interstitial O at the asymmetric 61.9° grain boundary (1 -5 5)/(-7 -1 1) (Σ17) in fluorite CoSi2, site ranked 11 of 77 from the most stable by a learned potential, 0.99 solute atoms per nm² / GGA-PBEsol (remark: not checked against measurements; may depend on the cell's size) / solute segregation energy with respect to its preferred site in bulk CoSi2 (negative = favourable) -0.35 eV